{"formula": "a single Cu adatom at a close-packed step, with Sn in every second site of its edge, of Cu(100)", "xc": "r2SCAN+rVV10", "remark": "the adatom is metastable, as it's lower once it enters or rearranges the surface; the added element's arrangement is assumed", "minimum Cu distance at the step's foot [Å]": 2.38, "atoms-in-molecules (Bader) charge at the step foot [e]": 0.02, "magnitude of the Hirshfeld-partitioned spin moment at the step foot [μB]": 0.00}